Simulation summary

Crystal; Symmetry; Functional; Reflectivity R(λ = 589 nm) [%]; n(589 nm); k (589 nm); n(193 nm); k (193 nm)
TlTeS; P2₁/c, #14; r2SCAN; 44.78; 4.104; 1.917; 1.672; 1.637